{"formula": "WBe4Cd3Sn8P16", "sg": "I-4", "xc": "r²SCAN", "modulus of rigidity [GPa]": 39, "Young's modulus (Y) [GPa]": 100}